LaIr2Al2 (space group P4/nmm) was studied in PET-OMat-S (machine-learned potential), where its bulk modulus B0 equals 126 GPa. RuInO4 (space group P2/c) was studied in MACE-MPA-0 (machine-learned potential) (remark: not the ground state), where its bulk modulus B0 equals 134 GPa. Within DFT-PBEsol, Mg3La2Zn3 (space group R3m) is found to have a bulk modulus B0 of 53 GPa. Within SevenNet-l3i5 (machine-learned potential), Sc2NbZn (space group P4/mmm) is found to have a bulk modulus B0 of 79 GPa. ordered Ta1.5Nb1.5W2Mo2 (space group Cmmm) was studied in DFT-PBEsol, where its bulk modulus B0 equals 253 GPa. TaIr3Si2 (space group P4/mmm) was studied in DFT-r2SCAN, where its bulk modulus B0 equals 291 GPa. NbW2Ge2Si4 (space group I4mm) was studied in MACE-MPA-0 (machine-learned potential), where its bulk modulus B0 equals 230 GPa. CsRbSe (space group P4/nmm) was studied in DFT-r2SCAN, where its bulk modulus B0 equals 14 GPa. Sc5PdNi4 (space group P4/mmm) was studied in SevenNet-0 (machine-learned potential), where its bulk modulus B0 equals 107 GPa. SrMg3La2 (space group P4/mmm) was studied in MACE-MPA-0 (machine-learned potential), where its bulk modulus B0 equals 32 GPa. Within MACE-MPA-0 (machine-learned potential), Pb3SSe2 (space group C2/m) is found to have a bulk modulus B0 of 45 GPa. Within DFT-PBEsol, Nb5V (space group C2/m) is found to have a bulk modulus B0 of 182 GPa. Within MACE-MPA-0 (machine-learned potential), ordered FeNi6Al0.5Ga0.5 (space group I4/mmm) is found to have a bulk modulus B0 of 191 GPa. Within PET-MAD-S 1.6 (machine-learned potential), Ga2AlN2P (space group Imm2) is found to have a bulk modulus B0 of 141 GPa. Mn5Ga6 (space group Immm) was studied in SevenNet-l3i5 (machine-learned potential), where its bulk modulus B0 equals 91 GPa.